Computed values

## Ti$_6$C$_5$ (#12), dilute-limit Hf incorporation
r2SCAN meta-GGA results
ΔH$_{sol}$(Hf on Ti site): -0.82 eV
E$_{sol}$(Hf_Ti) at the solubility limit: 0.31 eV
volume change per Hf atom substituting for Ti: 4.7 Å^3